Formula  Space group  Theory  Result
CsTl2MgCl5  Immm  r2SCAN+rVV10  Mg–Cl nearest-neighbor distance 2.45 Å; Tl–Cl nearest-neighbor distance 3.12 Å; Cs–Cl nearest-neighbor distance 3.62 Å
BaAuGa2Si  Imm2  r²SCAN  ρλ along the worst axis 27.2 ×10⁻¹⁶ Ω m²
Mg2PSe  Cmmm  r²SCAN  mean atomic volume 21 Å³/atom
Sc2ZrSnB  P4/mmm  r²SCAN  real permittivity ε′ at 633 nm 11; Im(ε) at 633 nm 22